Simulation summary

1. Ag₂Ta₂O₇ in No. 227: DFT (r2SCAN) (remark: the magnetic order is undecided) magnetization M 0.18 μB/atom
2. NaCuO₂ in No. 12: DFT (r2SCAN) magnetization M 0.00 μB/atom
3. TaW4Bi in P4/nmm: DFT (r2SCAN) magnetization M 0.00 μB/atom
4. Ca₂MnMoO₆ in No. 14: r2SCAN+U magnetization M 0.00 μB/atom
5. SrZn15S16 in P3m1: r2SCANh magnetization M 0.00 μB/atom
6. Nb₂CBi₂ in No. 166: r2SCAN+rVV10 magnetization M 0.00 μB/atom
7. Cd₂Sb₂AsI in No. 15: r2SCAN+rVV10 magnetization M 0.00 μB/atom
8. Sc₂Nb₂F₁₃ in No. 2: DFT (r2SCAN) (remark: the magnetic order is undecided) magnetization M 0.18 μB/atom
9. Pt8Ga in I4/mmm: DFT (r2SCAN) magnetization M 0.00 μB/atom
10. MnIrO4 in Cmmm: DFT (r2SCAN) magnetization M 0.35 μB/atom
11. MnV₂O₇ in No. 148: r2SCAN+U magnetization M 0.00 μB/atom
12. YNiGe in No. 44: DFT (r2SCAN) magnetization M 0.00 μB/atom